Crystal  Space group  Case  Theory  Remark  Result
abstraction reaction SiCl(CH3)3 + NH2 → SiCl(CH2)(CH3)2 + NH3 in the gas phase  -  -  ωB97X-D3(BJ)  -  r_N–H (new bond in product 2) 1.01 Å; Mayer bond order (MBO) of the newly formed N–H bond in the second product 1.00; net charge on N in the second product from Hirshfeld population analysis -0.33 e
clean Cu(111)  -  C atom (bonded to 3 H and C; C-C 1.51 Å; one of 6 alike) of intact adsorbed Ti(OiPr)4, θ = 0.67 nm⁻²  RPBE ΔSCF on r2SCAN+rVV10 geometries  not checked against measurements; the hole is probably overscreened in this small cell  core-level C 1s binding-energy shift (relative to C bonded to 3 H and C in gaseous Ti(OiPr)4, after adding the adsorbate-free surface's work function) -0.18 eV
Sb2Te3  -  Te PKA, tetradymite structure, PKA bonded to 6 Sb, 140-atom supercell at 0 K, r2SCAN+rVV10 lattice constants, recoil direction [-0.35 1 -0.65 0.03], 36° off the nearest bond direction, impact parameter 0.9 Å to the Te atom 4.2 Å ahead, single trajectory at a PKA energy of 10.9 eV  r2SCAN molecular dynamics  -  primary knock-on atom (PKA) kinetic energy E_k at a simulation time of 80.47 fs 0.56 eV; primary knock-on atom (PKA) kinetic energy E_k at a simulation time of 115.93 fs 0.08 eV; primary knock-on atom (PKA) kinetic energy E_k at a simulation time of 175.35 fs 0.11 eV; primary knock-on atom (PKA) kinetic energy E_k at a simulation time of 265.35 fs 0.52 eV; primary knock-on atom (PKA) kinetic energy E_k at a simulation time of 392.85 fs 1.19 eV; primary knock-on atom (PKA) kinetic energy E_k at a simulation time of 587.85 fs 0.37 eV
wurtzite GaN  P63mc  Tc on Ga's site, charge +2, spin 1, about C3v symmetry, nucleus: N with 1 Tc at 1.90 Å and 3 Ga at 2.02 to 2.04 Å, 1.9 Å from the atom with the most spin, mean of 3 alike  HSE06  -  a_iso(¹⁴N) -1.31 MHz; ¹⁴N anisotropic hyperfine constant b (A∥ = a + 2b) -1.49 MHz; ¹⁴N nuclear quadrupole coupling constant 0.61 MHz; asymmetry of the EFG tensor 0.36; N↑ − N↓ in the atom's Voronoi cell 0.073 electrons; PAW-sphere p spin population of the atom 0.030 electrons
rock-salt MgO  -  F replacing O complexed with Ti replacing Mg (F_O–Ti_Mg), charge 0, spin 3/2, about Cs symmetry, nucleus: O with 6 Mg at 2.09 to 2.11 Å, 3.58 Å from the atom with the most spin  PBEsol on HSE06 geometries  -  ¹⁷O Fermi contact term -17.1 MHz; anisotropic part b of the ¹⁷O hyperfine interaction (A∥ = a_iso + 2b) -1.03 MHz; eQV_zz/h at the ¹⁷O nucleus 0.33 MHz; N↑ − N↓ in the atom's Voronoi cell 0.029 electrons
an O vacancy with Mg in place of Hf beside it near the interface of monoclinic HfO2(001) on amorphous SiO2  -  0.7 Å into the monoclinic HfO2 from interface 1  r²SCAN  one site in one model; shallow levels aren't counted  most stable charge state for E_F at the valence band maximum of monoclinic HfO2 0.00 e; charge state of lowest formation energy, Fermi level at the CBM of monoclinic HfO2 -1 e
polar orthorhombic (Pca21) Hf0.75Zr0.25O2 with Ge on 3.12% of the cation sites  -  zero stress, single Hf23Zr8GeO64 SQS, homogeneous polarization switching via Pbcm, O ions crossing the cation planes  GGA-PBEsol  the same calculation in r2SCAN+rVV10 missed its lab check; real films switch at far lower fields  intrinsic coercive field from max. dE/dP along the path, forward switching 16.0 MV/cm; theoretical intrinsic coercivity from the steepest slope of the polarization-reversal path, backward 16.3 MV/cm
zinc-blende GaAs  -  As-on-Ga antisite defect complexed with a vacancy on the Ga sublattice (As_Ga–V_Ga), total spin moment of 0 μB in the -1 charge state and 1 μB in the -2 charge state  HSE06 + one-dimensional multiphonon theory  such values missed their lab check badly, and real capture can be far faster  σ_n (direct multiphonon, 300 K, q = -1) 3.5e-15 cm²; σ_n (direct multiphonon, 150 K, q = -1) 3.4e-15 cm²; σ_n (direct multiphonon, 450 K, q = -1) 3.2e-15 cm²; C_n (300 K, direct multiphonon capture, defect charge q = -1 before capture) 1.7e-07 cm³/s; E_a of the electron capture cross section around 300 K, defect initially in charge state -1 0.00 eV
the reaction NbBr5* → NbBr4* + Br* on Si-terminated NbSi2(10-12) precovered with 3.3 N(CH3)2 per nm²  -  1.53 nm² cell  optB88-vdW//rev-vdW-DF2  the same calculation in rev-vdW-DF2 missed its lab check on clean surfaces' barriers; the saddle has no imaginary mode on a rigid slab; the search may have missed a lower arrangement of the layer  saddle-point energy with respect to the gaseous reactant -2.41 eV; ΔE_TS relative to the clean surface (gas-phase reference for both) 0.19 eV
adsorbate-free amorphous InGaZnO4  -  reaction AlMe2(OiPr) → AlMe(OiPr)* + Me* (dissociative adsorption), calculated in a cell of 1.16 square nanometers  HSE06-D3(BJ)//r2SCAN+rVV10  r2SCAN+rVV10 missed its lab check on barriers; a lower path may exist; one patch of a glass that a learned potential made  activation energy from the adsorbed state 0.42 eV; E(TS) − E(separated reactants) -2.99 eV; reverse barrier 0.12 eV
zinc-blende SiGe  -  Hg replacing Si (Hg_Si), an ordered alloy, charge -1, spin 1/2, about Cs symmetry, nucleus: Hg with 4 Ge at 2.50 to 2.63 Å, part of the defect, 2.63 Å from the atom with the most spin  DD-PBE0 on HSE06 geometries  sensitive to the k-mesh  N↑ − N↓ in the atom's Voronoi cell 0.107 electrons
TaN (tantalum nitride)  P-62m  Cr diffusing interstitially  PBEsol on r2SCAN geometries  not checked against measurements; a lower path may be missing  migration energy along [001] 1.13 eV; migration barrier in all three dimensions 1.44 eV
W  Im-3m  Al_W + O_i defect complex, supercell of 108 sites, pair distance 4.78 Å, 1 shared host neighbour, O with 4 neighbouring W  r²SCAN  -  change in total relaxation volume on association of the two defects -0.6 Å^3; maximum host-atom displacement 0.34 Å; Al Bader charge 1.70 e; minimum Al-W distance 2.75 Å; distance of the aluminum atom from its nominal lattice position 0.05 Å; O Bader charge -1.29 e
the gas-phase reaction Hf(CH3)2Cp2 + Si(CH3)(OSiH3)3 → Hf(CH3)3Cp + Si(OSiH3)3(cyclo[CHCHCHCHCH])  -  second reactant: a molecular model of a methyl; surface modeled: a low-k organosilicate  ωB97X-D3(BJ)  -  activation entropy on the singlet pathway, T = 298 K, p = 1 bar, separated-reactant reference -217.6 J/(mol K); zero-point part of the transition-state enthalpy, singlet route, relative to infinitely separated reactants 1.9 kJ mol⁻¹
(101) surface of α-cristobalite SiO2 with 4.9 Q³ silanols/nm²  -  band of the torsion of OH bonded to Si (one mode per cell) at the reacting site after the step O-SiMe3* + SiH(NMe2)3 → O-SiH(NMe2)2* + SiMe3(NMe2) (earlier: SiMe3(NMe2) binds at O-H and loses NMe2 as HNMe2), cell covering 1.6 square nanometres  rev-vdW-DF2  not checked against measurements; the product may have lower forms  IR intensity per cell from the dynamic dipole normal to the surface 20 km/mol
amorphous In-Ga-Zn oxide (In:Ga:Zn = 3:2:1)  -  O atom (bonded to 2 In and 2 Ga at 1.85 to 2.63 Å), defect-free, quenched sample 3  LAK on r2SCAN geometries  such values missed their lab check; a learned potential made the glass  ¹⁷O quadrupolar coupling constant C_Q 3.65 MHz
4H-SiC  -  Ga replacing Si complexed with vanadium replacing Si, 4H polytype, charge -1, spin 1/2, on the hexagonal site of Si and the quasi-cubic site of Si, about Cs symmetry, nucleus: Si with 4 C at 1.84 to 1.90 Å, 3.12 Å from the atom with the most spin, mean of 2 alike  PBEsol on HSE06 geometries  -  N↑ − N↓ in the atom's Voronoi cell 0.008 electrons
CH3OH* dissociation into CH3O* + H* on the Ir(111) surface at an acac coverage of 1.9 nm⁻²  -  1.61 nm² cell, acac: acetylacetonate  rev-vdW-DF2  this method missed its lab check on clean surfaces' barriers; the barrier may be too high, as the path starts above the reactants' lowest state  activation energy from the adsorbed reactant 0.76 eV; reverse activation energy relative to the separately adsorbed products 0.64 eV
solid CuTi2(OiPr)9Cl  -  molecular crystal, space group P-1, 2 formula units per primitive cell  r2SCAN-D4//rev-vdW-DF2  the same calculation in rev-vdW-DF2 missed its lab check on differences between like compounds  electronic energy change on sublimation (no vibrational terms) 146.9 kJ mol⁻¹; enthalpy of sublimation at 298 K, estimated as the static sublimation energy minus 2RT 142.0 kJ mol⁻¹; D4 dispersion contribution to the static sublimation energy 104.7 kJ mol⁻¹
m-ZrO2  -  Cl replacing O complexed with Si replacing Zr (Cl_O–Si_Zr), charge 0, spin 1/2, on the O site with 3 Zr at a mean 2.09 Å, about C1 symmetry, nucleus: Zr with 7 O at 2.07 to 2.27 Å, 3.18 Å from the atom with the most spin  DD-PBE0 on HSE06 geometries  not checked against measurements; this charge is never the stable one  quadrupolar coupling constant of ⁹¹Zr -14.1 MHz
wurtzite Al0.67Sc0.33N(0001) capacitor with short-circuited Mo(110) electrodes  -  8 cation planes thick, ordered alloy with zigzag chains of the rarer cation, at +2% biaxial strain, bcc Mo strained to fit the film, abrupt single-domain model  r2SCAN+rVV10  not checked against measurements  average out-of-plane polar cation–anion displacement in the bulk 0.43 Å
Ge(111) with a full layer of F, one on each top Ge atom  -  etch step (*Ge)3GeF + H2O(g) → (*Ge)3Ge(OH) + HF(g) (H2O replacing F), simulation cell with a 1.25 nm² cross-section parallel to the surface  ωB97M-V//r2SCAN+rVV10  not checked against measurements  adsorption energy before reaction (negative if bound) -0.58 eV; reaction energy from the separated reactants to the separated products 0.12 eV; E(adsorbed products) − E(separated reactants) -0.33 eV; desorption energy of the volatile product 0.45 eV
Nb4N3 (niobium nitride)  I4/mmm  vacancy-assisted Zn migration, on the Nb sublattice, in a pair with one Nb vacancy  r²SCAN  -  Bader charge on Zn at the saddle point 0.58 e; transition-state zinc magnetic moment 0 μB; relaxation volume at the saddle point -2.4 Å^3; shortest Zn-N interatomic distance at the saddle point 2.22 Å; shortest Zn-Nb interatomic distance at the saddle point 2.76 Å
clean NiSi(010) (Pnma setting, b the shortest axis)  -  Ta atom (bonded to 5 F, and to Ni of the surface) of intact adsorbed TaF5, θ = 0.89 nm⁻²  r2SCAN+rVV10  the thin slab distorts; the surface is metastable, as it has a lower form; partly dissociated, with a bond stretched by over 18%; at best metastable, as a reacted form is lower  Ta-F bond length (min) 1.84 Å; max. Ta-F bond distance 2.25 Å; length of the Ta-Ni bond to the substrate 2.53 Å; z coordinate relative to the highest non-hydrogen atom of the slab without adsorbate 2.3 Å
MoO2Cl2* → MoO2Cl* + Cl* on Mo(321) precovered with 5.4 Al/nm²  -  1.11 nm² of surface per periodic cell  harmonic transition-state theory on optB88-vdW//rev-vdW-DF2  the same calculation in rev-vdW-DF2 missed its lab check on clean surfaces' barriers; may be too fast, as any rise to the separated fragments isn't counted  log₁₀ of the surface reaction probability per collision from the gas phase at 300 °C 0.0
initially adsorbate-free Al(110) slab with O added at an areal density of 4.4 nm⁻²  -  recoil ejection of O from the surface, 10.63 eV O recoil perpendicular to and away from the surface, outermost site, 2 O–Al surface bonds, cell area 0.90 nm², 0 K, one run  r2SCAN molecular dynamics  -  potential energy change ΔV at 4.87 fs along the trajectory 1.49 eV; potential energy change ΔV at 10.43 fs along the trajectory 4.29 eV; potential energy change ΔV at 16.18 fs along the trajectory 6.24 eV; potential energy change ΔV at 25.02 fs along the trajectory 7.37 eV; potential energy change ΔV at 35.67 fs along the trajectory 8.06 eV; potential energy change ΔV at 48.05 fs along the trajectory 8.51 eV
tungsten interstitial in amorphous Si4O5N2  -  mean of per-cell minimum-energy sites  r²SCAN  not checked against measurements; a learned potential made the glass; inside a band  (3+/2+) CTL above the VBM -0.01 eV
reactant adduct in the vapor-phase ligand-exchange step TaH(CH3)2Cl2 + AlH3 → TaH2(CH3)Cl2 + AlH2(CH3)  -  calculated as a singlet  r2SCAN-D4//ωB97X-D3(BJ)  not checked against measurements  H_rel (298 K, separated reactants as zero) -113.7 kJ mol⁻¹
VN (vanadium nitride)  P-6m2  vacancy-assisted Be migration, substituting for V, as a complex with a vacant V site  r²SCAN  a structure wasn't relaxed in its final electronic state  transition-state beryllium magnetic moment 0 μB; relaxation volume at the saddle point -0.8 Å^3; shortest Be-N interatomic distance at the saddle point 1.91 Å; shortest Be-V interatomic distance at the saddle point 2.37 Å
aqueous [Ru(C6H5O7)(H2O)3]⁻ ion  -  octahedral, singlet, ligand bound by 1 alcohol OH and 2 carboxyl O, protonated at coordinated alcohol O; ligand, in any protonation state: citrate  B3LYP-D4/C-PCM with 12 explicit outer waters  a structure keeps a stray imaginary mode  average Ru–O bond distance for coordinated carboxy groups 2.078 Å; mean interatomic distance from Ru to the ligand's alcoholic OH 2.092 Å; mean Ru–O(water) bond distance 2.169 Å; count of donated hydrogen bonds to outer-sphere water 6; no. of H-bonds accepted from outer H₂O 10
H_i in a-Al-Sn-Zn-O (Al:Sn:Zn = 1:2:4)  -  0 charge state, H–Zn bond lengths 1.75 Å and 1.77 Å, shortest H···O distance 2.38 Å  r²SCAN  a learned potential made the glass  net Bader charge of H -0.20 e
NH2 adsorbed on a Ru(10-15) slab already carrying 2.4 Me-amd per nm²  -  1.69 nm² cell, Me-amd: N,N'-dimethylacetamidinate  r2SCAN+rVV10//rev-vdW-DF2  the same calculation in rev-vdW-DF2 missed its lab check on clean surfaces; the clean surface's cell may differ in width  ΔΔE_ads vs. clean surface (positive = weaker binding) 0.47 eV